DFT results

| formula | space group | system | theory | remark | result |
|---|---|---|---|---|---|
| HfZrTi2N4 | R-3m | neutral N vacancy (next to 3 Ti and 3 Zr), 32-atom cell | GGA-PBEsol | - | electronic DOS in a window of about ±0.4 eV centered on the Fermi energy 0.386 states/eV per atom |
| La3Au8In3 | C2/m | neutral In-on-La antisite (18-fold site), 28-atom cell | r²SCAN | - | electronic DOS in a window of about ±0.4 eV centered on the Fermi energy 0.457 states/eV per atom |
| cubic Cu3Pt | Pm-3m | Li-on-Pt substitution (LiPt), 1 in 8 | HISS | - | electronic DOS in a window of about ±0.4 eV centered on the Fermi energy 0.208 states/eV per atom |
| orthorhombic Ga4Pt3IrLa2 | C222 | Si-on-Ga substitution (SiGa) (site 3 of 3), 1 in 12 | HSE | - | electronic DOS in a window of about ±0.4 eV centered on the Fermi energy 0.441 states/eV per atom |
| B2 FeCo | Pm-3m | Si-on-Co substitution (SiCo), 1 in 16 | BEEF-vdW | - | electronic DOS in a window of about ±0.4 eV centered on the Fermi energy 0.897 states/eV per atom; spin polarisation of the electronic states near the Fermi level -64.74 %; total spin magnetic moment of the cell 69.16 μ_B; maximum site-projected spin moment 2.760 μ_B |
| cubic InCuCoSc | F-43m | neutral In monovacancy (VIn), 32-atom cell | BEEF-vdW | - | electronic DOS in a window of about ±0.4 eV centered on the Fermi energy 0.727 states/eV per atom; spin polarisation of the electronic states near the Fermi level -14.31 %; total spin magnetic moment of the cell 4.851 μ_B; maximum site-projected spin moment 0.702 μ_B |
| trigonal Pt3ZrMg2 | P-3m1 | neutral Zr-on-Pt antisite defect (ZrPt) (next to 4 Mg and 4 Zr), 36-atom cell | r²SCAN | - | electronic DOS in a window of about ±0.4 eV centered on the Fermi energy 0.553 states/eV per atom |
| monoclinic AlAu4Ag4 | Cm | - | r2SCAN+SOC | - | electronic DOS in a window of about ±0.4 eV centered on the Fermi energy 0.283 states/eV per atom; ΔE_mix vs. I4/mmm Ag8Al and I4/mmm Au8Al -59.03 meV/atom |
| orthorhombic V2Pb3SrO8 | Amm2 | - | r²SCAN | - | electronic DOS in a window of about ±0.4 eV centered on the Fermi energy 0.240 states/eV per atom; spin polarisation of the electronic states near the Fermi level 97.52 %; maximum site-projected spin moment 1.083 μ_B |
| Ti4MoWP4 | P4/m | - | WC | - | electronic DOS in a window of about ±0.4 eV centered on the Fermi energy 0.605 states/eV per atom |
| cubic FeRuZrSc | F-43m | Hf-on-Zr substitution (HfZr), 1 in 8 | SOGGA | doubtful | electronic DOS in a window of about ±0.4 eV centered on the Fermi energy 0.985 states/eV per atom |
| PtAu8Ag6 | R-3 | neutral Ag-on-Au antisite (next to 6 Ag and 7 Au), 30-atom cell | GGA-PBEsol | - | electronic DOS in a window of about ±0.4 eV centered on the Fermi energy 0.280 states/eV per atom |
| tetragonal Ir3RuCa2Si4 | P-4m2 | Ni-on-Ru substitution (NiRu), 1 in 4 | HISS | - | electronic DOS in a window of about ±0.4 eV centered on the Fermi energy 0.322 states/eV per atom |
| tetragonal InAlPd4La | I-4m2 | - | rSCAN | - | electronic DOS in a window of about ±0.4 eV centered on the Fermi energy 0.411 states/eV per atom |
| rhombohedral SnRu2Cr | R-3m | Cd-on-Sn substitution (CdSn), 1 in 8 | r²SCAN | - | electronic DOS in a window of about ±0.4 eV centered on the Fermi energy 0.575 states/eV per atom; total spin magnetic moment of the cell 0.000 μ_B; maximum site-projected spin moment 2.626 μ_B |
| cubic InCu6O8Cl | Fm-3m | neutral In self-interstitial (In(i)), 32-atom cell | HSE | - | electronic DOS in a window of about ±0.4 eV centered on the Fermi energy 0.272 states/eV per atom |
| trigonal W2Nb2S7Se | P3m1 | Sb-on-S substitution (SbS) (site 7 of 7), 4.76% Sb | r2SCAN+D3(BJ) | - | electronic DOS in a window of about ±0.4 eV centered on the Fermi energy 0.364 states/eV per atom |
| orthorhombic Mo3Ti | Cmmm | neutral Mo monovacancy (VMo) (next to 6 Mo and 2 Ti), 36-atom cell | r²SCAN | - | electronic DOS in a window of about ±0.4 eV centered on the Fermi energy 0.888 states/eV per atom |
| MgPd3In3 | R-3m | Ag substituting for In, 1 in 12 | r2SCAN+SOC | - | electronic DOS in a window of about ±0.4 eV centered on the Fermi energy 0.370 states/eV per atom |
| GeSi3C3Sn | P3m1 | P substituting for Si (site 2 of 6), 5.56% P | SCAN+rVV10 | - | electronic DOS in a window of about ±0.4 eV centered on the Fermi energy 0.121 states/eV per atom |
| Zr2O | Pnnm | - | SCAN+rVV10 | - | electronic DOS in a window of about ±0.4 eV centered on the Fermi energy 0.457 states/eV per atom |
| Y2FeGa6 | Fm-3m | - | GGA-PBEsol | - | electronic DOS in a window of about ±0.4 eV centered on the Fermi energy 0.462 states/eV per atom; spin polarisation of the electronic states near the Fermi level -39.32 %; maximum site-projected spin moment 1.574 μ_B; magnetocrystalline anisotropy energy E_MCA (positive favors an easy axis) 0.000 meV/atom; MAE density (easy axis if positive) 0.000 MJ/m³; element-resolved orbital moment for the most magnetic element 0.078 μ_B |
| rhombohedral Ti4BaS8 | R-3m | - | GGA-PBEsol | - | electronic DOS in a window of about ±0.4 eV centered on the Fermi energy 0.483 states/eV per atom |
| monoclinic Cu2Ag | Cm | neutral Cu-on-Ag antisite defect (CuAg) (site 1 of 3), 36-atom cell | r²SCAN | - | electronic DOS in a window of about ±0.4 eV centered on the Fermi energy 0.287 states/eV per atom |